ZnInGaO4 (space group R3m), Sn on In's site, ordered model, charge +1, no free-carrier scattering, 1e20 defects/cm³ by r²SCAN + T-matrix and Boltzmann transport (remark: this method missed its lab check on dopants that give free carriers; the defect's scattering is probably a little low; the real, disordered material conducts heat much less well) → mode-averaged phonon-defect scattering rate at 1.5 THz with only the interatomic force constants (IFCs) perturbed 0.18 ns⁻¹
4H-SiC (space group P63mc), interstitial Zn, 4H polytype, neutral, 1e20 defects/cm³ by r²SCAN + T-matrix and Boltzmann transport (remark: this method missed its lab check) → mode-averaged phonon-defect scattering rate at 2 THz with only the interatomic force constants (IFCs) perturbed 0.10 ns⁻¹, mode-averaged phonon-defect scattering rate at 3 THz with only the interatomic force constants (IFCs) perturbed 0.60 ns⁻¹, mode-averaged phonon-defect scattering rate at 4 THz with only the interatomic force constants (IFCs) perturbed 2.3 ns⁻¹, mode-averaged phonon-defect scattering rate at 6 THz with only the interatomic force constants (IFCs) perturbed 24 ns⁻¹, mode-averaged phonon-defect scattering rate at 8 THz with only the interatomic force constants (IFCs) perturbed 150 ns⁻¹, mode-averaged phonon-defect scattering rate at 12 THz with only the interatomic force constants (IFCs) perturbed 130 ns⁻¹